DFT results

With r²SCAN, we obtain for ordered AlAs₀.₅P₀.₅ (P4̄m2) a mixing energy relative to AlAs and AlP in the F4̄3m structure of 7.076 meV per atom.

Calculations on ordered AlAs₀.₂₅P₀.₇₅ (P4̄3m) with RPBE (remark: doubtful: it includes the strain energy of another functional's geometry) yield a mixing energy relative to AlAs and AlP in the F4̄3m structure of 6.224 meV per atom.